Relaxed structures from a DFT study of In on Cd's site at the Te core of the 30° Shockley partial in CdTe (F-43m)

They can include metastable forms and reference structures, such as a clean host or a free molecule. Learned potentials proposed many of the starting structures, and made any amorphous part.

The defect in the dipole's cell (Cd287InTe288, charge +1), relaxed in r2SCAN:
576
Lattice="24.8616 -22.7179 1.0841 23.4425 22.7179 -1.3517 0 0 18.5481" pbc="T T T"
Cd 33.18 11.869 -0.666
Te 30.52 10.883 -0.551
Te 17.12 14.618 -0.552
Te 19.819 7.062 -0.478
Te 27.888 7.084 -0.456
Cd 30.546 8.059 -0.53
Te 22.477 10.846 -0.488
Cd 17.088 11.761 -0.547
Cd 25.158 11.802 -0.489
Te 25.171 14.64 -0.464
Cd 19.814 15.555 -0.472
Cd 27.851 15.611 -0.505
Cd 27.962 4.254 -0.36
Cd 22.507 8.006 -0.446
Te 19.876 18.405 -0.391
Te 27.893 18.444 -0.42
Cd 22.573 19.372 -0.371
Te 30.88 -0.512 -0.133
Cd 17.449 0.294 -0.062
Cd 25.534 0.465 -0.138
Cd 33.49 0.514 -0.133
Te 20.363 -4.253 0.132
Cd 31.105 -3.351 0.106
Cd 23.025 -3.322 0.061
Te 36.621 -4.213 0.201
Te 17.767 -8.036 0.346
Cd 36.598 -7.096 0.322
Cd 15.038 -3.253 0.336
Cd 12.415 -7.08 0.613
Cd 39.329 -3.385 0.606
Te 9.737 -8.034 0.732
Te 12.397 -4.279 0.692
Cd 7.131 -3.284 0.849
Te 39.592 -0.508 0.91
Te 47.585 -0.501 0.856
Cd 44.941 0.469 0.917
Te 7.234 -0.448 0.963
Cd 4.595 0.501 1.086
Te 4.88 3.334 1.325
Cd 7.601 4.254 1.336
Cd 39.952 4.378 1.325
Te 7.653 7.107 1.442
Te 39.928 7.179 1.408
Cd 37.234 0.758 1.569
Te 13.113 3.162 1.632
Te 37.251 3.512 1.639
Cd 10.36 7.986 1.566
Cd 34.538 8.13 1.628
Te 34.532 10.939 1.644
Cd 13.069 11.783 1.639
Te 15.771 7.043 1.744
Cd 15.739 4.19 1.807
Te 31.901 7.112 1.786
Cd 18.452 7.993 1.837
Te 18.446 10.84 1.776
Te 26.504 10.862 1.828
Cd 21.132 11.782 1.83
Cd 29.175 11.83 1.773
Te 21.154 14.626 1.846
Te 29.179 14.659 1.806
Te 21.248 3.3 1.921
Cd 31.938 4.293 1.868
Te 23.861 7.076 1.878
Cd 26.533 8.028 1.861
Cd 23.84 15.583 1.859
Te 23.892 18.423 1.942
Cd 26.578 19.401 1.907
Cd 13.608 0.281 2.006
Te 29.311 3.29 1.965
Cd 23.925 4.238 1.961
Te 26.882 -0.493 2.191
Te 34.871 -0.506 2.198
Cd 21.521 0.47 2.17
Cd 29.53 0.465 2.172
Te 18.878 -0.481 2.262
Cd 24.4 -18.443 2.444
Te 24.388 -4.258 2.385
Te 32.497 -4.269 2.44
Cd 27.057 -3.328 2.373
Te 21.714 -19.421 2.516
Te 24.47 -15.607 2.531
Cd 27.155 -14.656 2.505
Te 27.176 -11.814 2.527
Cd 29.861 -10.886 2.543
Te 21.785 -8.028 2.545
Te 29.852 -8.037 2.496
Cd 24.457 -7.094 2.487
Cd 35.186 -3.374 2.484
Cd 19.008 -3.315 2.453
Cd 19.175 -14.617 2.624
Te 35.246 -11.867 2.62
Cd 21.822 -10.857 2.571
Cd 32.539 -7.13 2.55
Te 16.369 -4.284 2.62
Te 19.146 -11.8 2.668
Te 37.947 -8.062 2.651
Cd 16.42 -7.098 2.671
Cd 13.772 -10.852 2.849
Cd 40.642 -7.157 2.849
Te 13.754 -8.041 2.913
Te 40.697 -4.291 2.922
Cd 43.412 -3.367 3.014
Cd 11.115 -3.288 3.042
Cd 8.409 -7.081 3.06
Te 8.434 -4.261 3.148
Te 43.592 -0.519 3.225
Cd 40.983 0.515 3.234
Te 11.182 -0.478 3.316
Cd 8.57 0.535 3.267
Te 3.266 -0.475 3.397
Cd 0.617 0.481 3.45
Te 41.184 3.318 3.627
Te 8.946 3.344 3.668
Cd 38.589 8.118 3.74
Cd 11.705 4.179 3.879
Te 11.701 7.044 3.898
Te 35.902 7.212 3.937
Cd 35.855 4.418 3.971
Te 14.409 10.83 3.973
Cd 33.18 11.87 3.972
Te 17.21 3.281 4.128
Cd 14.39 7.962 4.06
Cd 30.545 8.059 4.107
Te 30.52 10.883 4.086
Cd 17.091 11.771 4.092
Cd 25.161 11.805 4.149
Te 17.124 14.628 4.087
Cd 27.851 15.612 4.132
Te 33.285 3.317 4.195
Cd 19.881 4.227 4.24
Te 19.822 7.072 4.156
Te 27.888 7.085 4.18
Cd 22.501 8.012 4.193
Te 22.482 10.852 4.151
Te 25.173 14.642 4.174
Cd 19.818 15.56 4.167
Te 19.878 18.41 4.247
Te 27.893 18.445 4.214
Te 25.297 3.297 4.291
Cd 27.954 4.254 4.273
Cd 22.575 19.374 4.268
Te 14.903 -0.51 4.508
Te 22.875 -0.48 4.498
Te 30.879 -0.511 4.506
Cd 25.527 0.469 4.495
Cd 33.489 0.513 4.506
Cd 17.52 0.467 4.584
Cd 28.41 -18.443 4.733
Te 28.425 -4.264 4.703
Cd 23.027 -3.313 4.696
Cd 31.103 -3.35 4.743
Te 25.713 -19.403 4.756
Cd 20.429 -18.434 4.842
Te 28.489 -15.599 4.819
Cd 25.832 -10.873 4.845
Te 25.809 -8.034 4.808
Cd 28.487 -7.109 4.807
Te 20.371 -4.259 4.769
Te 36.622 -4.216 4.837
Te 20.47 -15.606 4.935
Cd 31.186 -14.673 4.851
Cd 23.151 -14.648 4.855
Te 23.152 -11.814 4.887
Te 31.215 -11.821 4.862
Cd 33.912 -10.918 4.942
Te 33.917 -8.05 4.876
Cd 20.433 -7.087 4.866
Cd 15.026 -3.295 4.943
Cd 17.803 -10.861 4.995
Te 17.771 -8.043 4.983
Cd 36.599 -7.1 4.954
Te 15.122 -11.789 5.154
Cd 39.33 -3.385 5.242
Cd 12.417 -7.092 5.25
Te 9.736 -8.033 5.37
Te 12.394 -4.284 5.351
Cd 7.133 -3.291 5.479
Te 39.593 -0.508 5.545
Te 47.584 -0.499 5.495
Te 7.245 -0.455 5.589
Cd 44.94 0.47 5.554
Cd 4.607 0.501 5.723
Cd 12.475 0.289 5.817
Te 4.879 3.333 5.966
Cd 7.6 4.25 5.999
Cd 39.953 4.379 5.962
Te 39.929 7.18 6.046
Te 7.658 7.103 6.089
Cd 37.236 0.758 6.205
Te 13.033 3.159 6.184
Cd 10.374 7.963 6.235
Te 37.252 3.512 6.276
Cd 34.537 8.129 6.265
Te 34.532 10.938 6.281
Cd 13.061 11.797 6.277
Cd 15.737 4.074 6.43
Te 15.742 6.969 6.373
Te 31.9 7.112 6.423
Te 18.436 10.817 6.41
Cd 29.176 11.829 6.41
Te 29.177 14.656 6.443
Cd 31.932 4.292 6.505
Te 23.867 7.078 6.512
Cd 18.409 7.959 6.459
Cd 26.536 8.03 6.498
Te 26.506 10.863 6.466
Cd 21.119 11.77 6.466
Te 21.152 14.618 6.484
Cd 23.837 15.579 6.497
Cd 26.581 19.398 6.545
Te 21.271 3.301 6.571
Te 29.304 3.291 6.601
Cd 23.939 4.241 6.604
Te 23.894 18.421 6.579
Te 26.874 -0.491 6.827
Te 34.873 -0.507 6.835
Cd 21.525 0.47 6.804
Cd 29.523 0.466 6.809
Te 18.888 -0.478 6.888
Te 24.384 -4.254 7.023
Cd 27.054 -3.326 7.011
Cd 24.401 -18.444 7.08
Cd 27.156 -14.657 7.139
Te 29.854 -8.038 7.13
Cd 24.454 -7.09 7.123
Te 32.498 -4.268 7.075
Cd 35.188 -3.376 7.12
Cd 18.994 -3.311 7.071
Te 21.715 -19.421 7.152
Te 24.47 -15.608 7.166
Te 27.177 -11.815 7.162
Cd 21.822 -10.853 7.21
Cd 29.863 -10.887 7.175
Te 21.782 -8.024 7.186
Cd 32.54 -7.129 7.181
Cd 19.176 -14.617 7.263
Te 35.248 -11.881 7.271
Te 19.146 -11.799 7.307
Te 37.945 -8.052 7.291
Cd 16.422 -7.09 7.3
Te 16.361 -4.283 7.253
Cd 13.772 -10.853 7.485
Cd 40.642 -7.152 7.486
Te 13.757 -8.043 7.552
Te 40.697 -4.288 7.56
Cd 8.405 -7.082 7.699
Cd 43.412 -3.365 7.651
Cd 11.078 -3.225 7.667
Te 8.421 -4.265 7.787
Te 43.591 -0.517 7.863
Cd 8.64 0.421 7.904
Cd 40.982 0.515 7.871
Te 3.269 -0.477 8.031
Cd 0.621 0.482 8.086
Te 11.232 -0.49 8.155
Te 8.925 3.278 8.314
Te 41.184 3.317 8.264
Cd 38.59 8.119 8.377
Cd 11.685 4.04 8.507
Te 11.708 6.951 8.548
Cd 35.855 4.418 8.607
Te 35.903 7.212 8.574
Te 14.402 10.821 8.604
Cd 33.179 11.867 8.609
Cd 14.37 7.953 8.654
Cd 30.545 8.057 8.745
Te 30.519 10.882 8.724
Cd 17.086 11.765 8.716
Te 17.121 14.623 8.722
Te 17.201 3.226 8.787
Te 33.285 3.317 8.83
Te 19.817 7.06 8.777
Te 27.887 7.083 8.819
Cd 22.496 8.005 8.822
Te 22.48 10.847 8.785
Cd 25.159 11.803 8.785
Te 25.172 14.64 8.811
Cd 19.815 15.558 8.8
Cd 27.851 15.61 8.769
Te 14.868 -0.566 8.943
Te 25.298 3.295 8.937
Cd 19.854 4.212 8.862
Cd 27.955 4.253 8.914
Te 19.877 18.407 8.883
Te 27.893 18.443 8.855
Cd 22.573 19.374 8.903
Te 22.87 -0.479 9.141
Te 30.878 -0.512 9.14
Cd 25.523 0.466 9.135
Cd 33.488 0.513 9.141
Cd 17.448 0.363 9.213
Te 28.426 -4.266 9.338
Cd 23.018 -3.314 9.333
Te 25.713 -19.403 9.394
Cd 28.41 -18.445 9.372
Te 25.81 -8.035 9.442
Cd 28.488 -7.111 9.442
Te 20.356 -4.245 9.404
Cd 31.104 -3.352 9.379
Cd 20.429 -18.435 9.479
Te 28.485 -15.6 9.456
Cd 31.178 -14.669 9.484
Cd 23.153 -14.649 9.491
Te 23.154 -11.815 9.523
Te 31.212 -11.817 9.499
Cd 25.833 -10.874 9.48
Te 33.915 -8.04 9.512
Cd 20.428 -7.074 9.505
Te 36.621 -4.214 9.476
Te 20.471 -15.608 9.572
Cd 17.802 -10.856 9.632
Cd 33.906 -10.904 9.571
Te 17.767 -8.037 9.619
Cd 36.599 -7.098 9.597
Cd 15.044 -3.259 9.607
Te 15.122 -11.788 9.792
Cd 12.416 -7.087 9.887
Cd 39.33 -3.384 9.88
Te 9.737 -8.037 10.006
Te 12.401 -4.288 9.961
Cd 7.131 -3.287 10.122
Te 47.585 -0.499 10.13
Te 7.23 -0.452 10.239
Te 39.592 -0.507 10.183
Cd 44.94 0.47 10.192
Cd 4.594 0.501 10.363
Te 4.878 3.333 10.608
Cd 7.599 4.251 10.62
Cd 39.953 4.378 10.598
Te 7.652 7.103 10.72
Te 39.928 7.179 10.682
Cd 37.234 0.757 10.842
Cd 10.36 7.982 10.819
Te 13.108 3.165 10.879
Te 37.251 3.512 10.912
Cd 34.539 8.129 10.902
Te 34.532 10.939 10.919
Cd 13.067 11.784 10.914
Cd 15.734 4.198 10.998
Te 15.769 7.048 10.995
Te 18.446 10.84 11.043
Cd 29.175 11.83 11.047
Cd 31.937 4.292 11.142
Te 23.859 7.075 11.147
Te 31.901 7.112 11.061
Cd 18.453 7.992 11.078
Cd 26.532 8.028 11.134
Te 26.503 10.861 11.103
Cd 21.132 11.781 11.099
Te 21.154 14.626 11.12
Te 29.179 14.659 11.081
Cd 23.84 15.583 11.133
Cd 13.583 0.284 11.228
Te 21.252 3.297 11.208
Te 29.31 3.29 11.237
Cd 23.927 4.237 11.243
Te 23.892 18.423 11.216
Cd 26.578 19.4 11.181
Cd 21.52 0.467 11.447
Cd 29.527 0.465 11.444
Te 18.872 -0.474 11.537
Te 26.879 -0.494 11.461
Te 34.87 -0.506 11.472
Cd 27.055 -3.329 11.646
Cd 24.4 -18.444 11.719
Te 24.386 -4.258 11.654
Te 32.497 -4.269 11.713
Cd 19.007 -3.31 11.728
Te 21.714 -19.42 11.79
Te 24.47 -15.607 11.804
Cd 27.156 -14.657 11.777
Te 27.175 -11.815 11.799
Cd 21.822 -10.856 11.844
Cd 29.861 -10.886 11.813
Te 21.784 -8.027 11.816
Te 29.852 -8.037 11.768
Cd 24.456 -7.094 11.758
Cd 32.538 -7.131 11.823
Cd 35.186 -3.375 11.757
Cd 19.175 -14.617 11.898
Te 35.246 -11.872 11.897
Te 19.145 -11.8 11.943
Te 37.946 -8.062 11.93
Cd 16.422 -7.104 11.945
Te 16.373 -4.29 11.894
Cd 13.772 -10.853 12.124
Cd 40.642 -7.156 12.122
Te 13.754 -8.042 12.19
Te 40.697 -4.291 12.197
Cd 8.409 -7.083 12.332
Cd 43.412 -3.368 12.288
Cd 11.12 -3.299 12.305
Te 8.436 -4.262 12.422
Te 43.591 -0.519 12.499
Cd 8.568 0.53 12.539
Cd 40.982 0.514 12.508
Te 11.184 -0.483 12.578
Te 3.263 -0.475 12.673
Cd 0.615 0.481 12.726
Te 41.183 3.316 12.901
Te 8.964 3.339 12.953
Cd 38.59 8.118 13.015
Cd 11.722 4.186 13.112
Cd 35.856 4.418 13.244
Te 11.687 7.042 13.176
Te 35.904 7.212 13.211
Cd 33.181 11.871 13.246
Cd 14.365 7.959 13.273
Te 14.409 10.821 13.254
Te 17.202 3.277 13.416
Te 19.82 7.07 13.415
Cd 30.546 8.06 13.381
Te 22.478 10.849 13.424
Te 30.52 10.884 13.36
Cd 17.094 11.767 13.356
Cd 25.159 11.804 13.423
Te 17.122 14.622 13.361
Te 25.172 14.641 13.448
Cd 19.816 15.557 13.44
Cd 27.851 15.611 13.406
Te 33.287 3.317 13.468
Cd 19.918 4.236 13.527
Cd 27.96 4.254 13.548
Te 27.888 7.084 13.454
Cd 22.508 8.011 13.462
Te 19.877 18.406 13.522
Te 27.894 18.444 13.489
Cd 22.573 19.372 13.542
Te 25.304 3.294 13.568
Te 14.909 -0.519 13.743
Te 22.883 -0.487 13.77
Te 30.879 -0.511 13.778
Cd 25.535 0.465 13.769
Cd 33.489 0.514 13.779
Cd 17.533 0.416 13.878
Te 25.711 -19.403 14.032
Cd 28.408 -18.443 14.012
Te 20.373 -4.261 14.041
Te 28.425 -4.265 13.975
Cd 23.032 -3.321 13.971
Cd 31.103 -3.35 14.016
Cd 20.427 -18.435 14.116
Te 28.487 -15.6 14.094
Cd 31.182 -14.67 14.123
Cd 23.15 -14.648 14.127
Te 31.211 -11.819 14.136
Cd 25.832 -10.874 14.117
Te 33.915 -8.05 14.15
Te 25.808 -8.034 14.08
Cd 20.435 -7.09 14.139
Cd 28.486 -7.109 14.079
Te 36.621 -4.216 14.112
Te 20.469 -15.607 14.208
Te 23.152 -11.814 14.159
Cd 33.907 -10.918 14.212
Cd 36.596 -7.099 14.23
Cd 15.03 -3.307 14.212
Cd 17.803 -10.861 14.271
Te 17.771 -8.043 14.261
Te 15.122 -11.789 14.43
Cd 12.418 -7.09 14.525
Cd 39.329 -3.386 14.516
Te 9.737 -8.031 14.644
Te 12.393 -4.278 14.627
Cd 7.134 -3.293 14.751
Te 39.593 -0.509 14.82
Te 47.582 -0.501 14.769
Cd 44.937 0.469 14.829
Te 7.246 -0.455 14.862
Cd 4.605 0.501 14.997
Cd 12.497 0.198 15.078
Te 4.887 3.334 15.241
Cd 39.953 4.377 15.236
Cd 7.606 4.255 15.274
Te 39.929 7.179 15.32
Te 7.653 7.106 15.364
Cd 37.235 0.758 15.479
Te 13.075 3.169 15.48
Te 37.251 3.512 15.55
Cd 10.361 7.973 15.514
Cd 34.539 8.131 15.539
Te 15.743 6.978 15.648
Te 34.533 10.94 15.555
Cd 13.055 11.794 15.554
In 15.758 4.108 15.697
Te 31.901 7.114 15.697
Cd 18.466 7.956 15.737
Te 18.427 10.806 15.684
Te 26.505 10.863 15.74
Cd 21.116 11.763 15.74
Cd 29.176 11.83 15.684
Te 29.178 14.658 15.718
Te 21.284 3.288 15.848
Cd 31.937 4.294 15.779
Te 23.864 7.077 15.786
Cd 26.538 8.03 15.772
Te 21.147 14.612 15.758
Cd 23.833 15.576 15.77
Cd 26.58 19.396 15.818
Te 29.31 3.291 15.875
Cd 23.955 4.243 15.88
Te 23.893 18.418 15.853
Te 26.879 -0.493 16.101
Te 34.872 -0.506 16.108
Cd 21.555 0.454 16.082
Cd 29.528 0.466 16.083
Te 18.911 -0.489 16.173
Te 24.389 -4.258 16.297
Te 32.497 -4.267 16.348
Cd 19.002 -3.332 16.349
Cd 27.058 -3.329 16.285
Te 21.712 -19.421 16.427
Cd 24.397 -18.443 16.355
Te 24.468 -15.607 16.44
Cd 27.153 -14.655 16.413
Te 27.174 -11.813 16.436
Cd 29.858 -10.884 16.449
Te 29.851 -8.036 16.404
Cd 24.457 -7.094 16.397
Cd 35.186 -3.375 16.394
Cd 19.175 -14.618 16.537
Te 35.242 -11.878 16.545
Cd 21.823 -10.856 16.483
Te 21.784 -8.027 16.459
Cd 32.537 -7.128 16.454
Te 16.361 -4.276 16.532
Te 19.147 -11.8 16.582
Te 37.944 -8.056 16.566
Cd 16.422 -7.087 16.577
Cd 13.772 -10.849 16.76
Te 13.757 -8.038 16.827
Cd 40.641 -7.156 16.761
Te 40.696 -4.291 16.834
Cd 43.411 -3.368 16.925
Cd 11.08 -3.218 16.948
Cd 8.408 -7.079 16.974
Te 8.425 -4.26 17.062
Te 43.59 -0.52 17.137
Cd 40.981 0.514 17.146
Cd 8.634 0.427 17.175
Te 3.269 -0.478 17.304
Te 11.235 -0.471 17.427
Cd 0.62 0.48 17.359
Te 41.183 3.316 17.539
Te 8.952 3.284 17.581
Cd 38.59 8.12 17.651
Cd 11.705 4.056 17.842
Te 11.702 6.957 17.824
Te 35.903 7.213 17.848
Cd 35.856 4.419 17.881
Te 14.406 10.807 17.873
Te 17.174 3.241 18.039
Cd 14.354 7.944 17.992
Te 33.287 3.318 18.104
Cd 19.878 4.224 18.123
Te 14.85 -0.551 18.228
Te 25.306 3.294 18.211
Te 22.882 -0.486 18.422
Cd 28.407 -18.444 18.643
Te 28.427 -4.266 18.614
Te 25.711 -19.404 18.667
Te 28.482 -15.599 18.729
Te 25.81 -8.035 18.719
Cd 28.489 -7.111 18.718
Cd 20.428 -18.436 18.754
Te 20.471 -15.608 18.846
Cd 31.173 -14.664 18.76
Cd 23.152 -14.649 18.766
Te 23.154 -11.816 18.797
Te 31.208 -11.813 18.772
Cd 25.833 -10.874 18.756
Cd 33.901 -10.9 18.848
Te 33.913 -8.038 18.785
Cd 20.431 -7.082 18.779
Cd 17.802 -10.854 18.906
Te 15.122 -11.787 19.066
